Simulation summary

- reaction [Ru(H2O)6]³⁺ + C2H8N2 ⇌ [Ru(C2H8N2)(H2O)4]³⁺ + 2 H2O in aqueous solution, ligand, in any protonation state: ethylenediamine: r2SCAN-D4/SMD//B3LYP-D4 with 12 explicit outer waters (remark: the same calculation in ωB97M-V/SMD missed its lab check; the method's mean absolute error on like measurements is 1.9 log units; a structure keeps a stray imaginary mode) log10 of the complex formation constant at 25 °C 21.4
- reaction of [In(H2O)6]³⁺ with C6H5N3 in water to yield [In(C6H5N3)(H2O)5]³⁺ and H2O, ligand, in any protonation state: benzotriazole: ωB97M-V/SMD//B3LYP-D4 with 12 explicit outer waters (remark: this method missed its lab check; the method's mean absolute error on like measurements is 1.8 log units) log10 of the complex formation constant at 25 °C 0.9, standard reaction free energy ΔG° at 25 °C -5.1 kJ mol⁻¹
- binding of the HO2⁻ anion to [Ba(H2O)9]²⁺ yielding [Ba(HO2)(H2O)8]⁺ + H2O in water, ligand, in any protonation state: peroxide: ωB97M-V/SMD//B3LYP-D4 with no outer waters (remark: this method missed its lab check; the method's mean absolute error on like measurements is 8.1 log units) log10 of the complex formation constant at 25 °C 3.2, standard reaction free energy ΔG° at 25 °C -18.3 kJ mol⁻¹
- reaction of [Mn(NH3)2(H2O)4]²⁺ with NH3 in water to give [Mn(NH3)3(H2O)3]²⁺ and H2O: r2SCAN-D4/SMD//B3LYP-D4 with no outer waters (remark: the same calculation in ωB97M-V/SMD missed its lab check; the method's mean absolute error on like measurements is 8.8 log units) log10 of the complex formation constant at 25 °C 2.3
- ligand exchange [Cr(H2O)6]³⁺ + Cl⁻ → [CrCl(H2O)5]²⁺ + H2O in water: r2SCAN-D4/SMD//B3LYP-D4 with 12 explicit outer waters (remark: the same calculation in ωB97M-V/SMD missed its lab check; the method's mean absolute error on like measurements is 1.9 log units) log10 of the complex formation constant at 25 °C -0.8
- the aqueous equilibrium [SiF5(H2O)]⁻ + F⁻ ⇌ [SiF6]²⁻ + H2O: ωB97M-V/C-PCM//B3LYP-D4 with no outer waters (remark: the same calculation in ωB97M-V/SMD missed its lab check) log10 of the complex formation constant at 25 °C 15.2
- the aqueous equilibrium [Au(H2O)2]⁺ + CH2N5⁻ ⇌ [Au(CH2N5)(H2O)] + H2O, ligand, in any protonation state: 5-aminotetrazolate: ωB97M-V/SMD//B3LYP-D4 with 12 explicit outer waters plus a DLPNO-CCSD(T) correction found without them (remark: the same calculation in ωB97M-V/SMD missed its lab check; the method's mean absolute error on like measurements is 2.3 log units) log10 of the complex formation constant at 25 °C 15.4
- [La(H2O)9]^3+ + C2O4^2- = [La(C2O4)(H2O)7]^+ + 2 H2O (aqueous), ligand, in any protonation state: oxalate: LC-ωPBE-D3(BJ)/SMD//B3LYP-D4 with no outer waters (remark: the same calculation in ωB97M-V/SMD missed its lab check; the method's mean absolute error on like measurements is 8.8 log units) log10 of the complex formation constant at 25 °C 12.4
- aqueous-phase ligand substitution [Cu(H2O)6]²⁺ + C2H3N4⁻ → [Cu(C2H4N4)(OH)(H2O)3]⁺ + 2 H2O, ligand, in any protonation state: 3-amino-1,2,4-triazole: ωB97M-V/SMD//B3LYP-D4 with 12 explicit outer waters (remark: this method missed its lab check; the method's mean absolute error on like measurements is 1.8 log units) log10 of the complex formation constant at 25 °C 9.0, standard reaction free energy ΔG° at 25 °C -51.3 kJ mol⁻¹
- ligand substitution in water ([Al(C3H2O4)(H2O)4]⁺ + C3H2O4²⁻ ⇄ [Al(C3H2O4)2(H2O)2]⁻ + 2 H2O), ligand, in any protonation state: malonate: ωB97M-V/C-PCM//B3LYP-D4 with no outer waters (remark: the same calculation in ωB97M-V/SMD missed its lab check) log10 of the complex formation constant at 25 °C 28.6
- the aqueous equilibrium [Fe(H2O)6]³⁺ + C3H6NO2⁻ ⇌ [Fe(C3H7NO2)(OH)(H2O)4]²⁺ + H2O, ligand, in any protonation state: L-alaninate: r2SCAN-D4/SMD//B3LYP-D4 with no outer waters (remark: the same calculation in ωB97M-V/SMD missed its lab check; the method's mean absolute error on like measurements is 8.8 log units) log10 of the complex formation constant at 25 °C 26.6
- the aqueous equilibrium [Pd(H2O)4]²⁺ + C2H4NO2⁻ ⇌ [Pd(C2H4NO2)(H2O)2]⁺ + 2 H2O, ligand, in any protonation state: glycinate: r2SCAN-D4/SMD//B3LYP-D4 with 12 explicit outer waters (remark: the same calculation in ωB97M-V/SMD missed its lab check; the method's mean absolute error on like measurements is 1.9 log units; a structure keeps a stray imaginary mode) log10 of the complex formation constant at 25 °C 15.0